Computed values

When BeGeO3 (R-3c) is calculated with r2SCAN meta-GGA, the calculated density is 5.20 g/cm^3, the decomposition energy (negative if stable) is 140 meV/atom and the cohesive energy of the solid is 5.39 eV per atom. When V2Au3P3 (P-6m2) is calculated with r²SCAN+rVV10, the calculated density is 10.51 g/cm^3, the decomposition energy (negative if stable) is 113 meV/atom, the cohesive energy of the solid is 4.38 eV per atom and the DOS at the Fermi level is 0.38 per eV per atom.